Compound, Case, Theory, Remark, Mean bond length of Ca [Å], Shortest bond of Ca [Å], Effective coordination number of Ca, Largest displacement of Ca from its ideal site [Å], Mean bond length of Sr [Å], Shortest bond of Sr [Å]
Ruddlesden-Popper Sr5Ti4O13 with 4 Sr replaced by Ca per 2 formula units, "lowest arrangement found, stress-free, space group C2221", r²SCAN+rVV10, not checked against measurements, 2.445, 2.245, 6.8, 0.15, 2.729, 2.590